- rutile germania (P42/mnm), N dopant on an O site, charge +2, spin 1/2, about C1 symmetry, nucleus: Ge with 6 O at 1.81 to 1.98 Å, 2.72 Å from the atom with the most spin: r²SCAN on HSE06 geometries (remark: this charge is never the stable one; the isotropic part lacks core polarization) isotropic ⁷³Ge hyperfine coupling a -14.1 MHz, axial ⁷³Ge hyperfine coupling b (A∥ = a + 2b) -1.03 MHz
- gaseous TaF(NH2)⁻, triplet, anion of: amidofluorotantalum: ωB97M-V//ωB97X-D3(BJ) (remark: the singlet is spin-contaminated, so the true gap is probably about twice this; a ground state's spin is unsure) electronic energy of the singlet relative to the triplet 0.33 eV
- Si(100)-(2×1):H with one H per dimer atom, reaction Si-H* + Si3H8 → Si-SiH3* + SiH3(SiH3), in-plane cell area 1.18 nm², pressure of the gas 10 Pa: transition-state theory on ωB97M-V//r²SCAN+rVV10 (remark: r2SCAN+rVV10 missed its lab check on sticking probabilities) Arrhenius activation energy of the reaction from the adsorbed state (250 °C) 2.61 eV, log10 of the rate constant of the reaction from the adsorbed state in s⁻¹ (250 °C) -12.5, log10 of the reverse rate constant in s⁻¹ (250 °C) -12.9, log10 of the reaction probability per collision (250 °C) -24.5
- splitting of a free CoCl2 molecule into neutral CoCl and Cl fragments: r²SCAN-D4//ωB97X-D3(BJ) (remark: not checked against measurements) bond dissociation energy at 0 K 4.34 eV
- S substituting for Mo at the coincidence interface of tetragonal MoSi2(110) with bcc Ta(110), A = 1.06 nm² per solute, coincidence lattice of 3:7 surface meshes, azimuthal rotation 24.7°, Ta strained by 1.4% and -3.1%: PBEsol (remark: the same calculation in r2SCAN missed its lab check; an idealized interface, with no sites tried inside the Ta; the conductor would break within itself first) Rice-Wang change in the work of separation per solute atom (negative if embrittling) (solute on the Ta fracture surface) -4.39 eV
- In-substituted wurtzite AlN (8.33% cation-site substitution), (0001) film, ε_xx = ε_yy = -1%, single SQS cell (Al44In4N48): r2SCAN (remark: the same calculation in r2SCAN+rVV10 missed its lab check) optical permittivity perpendicular to c 4.34, optical permittivity along c 4.56
- gas-phase addition Mo((CH3)3CN)2(N(CH3)2)2 + H2 → MoH((CH3)3CNH)((CH3)3CN)(N(CH3)2)2: ωB97M-V//ωB97X-D3(BJ) Eckart tunneling factor at the highest transition state (100 °C) 9.5, Eckart tunneling factor at the highest transition state (200 °C) 3.2, Eckart tunneling factor at the highest transition state (300 °C) 2.1, Eckart tunneling factor at the highest transition state (400 °C) 1.7
- wurtzite GaN co-doped with Li (4.17% of cation sites) and Ti (8.33% of cation sites), fully relaxed, single Ga42Ti4Li2N48 SQS: r2SCAN (remark: not checked against measurements) longitudinal sound speed along c at open circuit 7.88 km/s